At the WC level, the Co-Pt-Ag-Al compound CoPtAgAl [P4mm] (remark: doubtful: it includes the strain energy of another functional's geometry) shows an E$_f$ of -0.16 eV atom⁻¹.